compound  space group  functional  calculated lowest direct band-gap energy E_dir [eV]
BaTeBr6  C2/m  HSE  1.771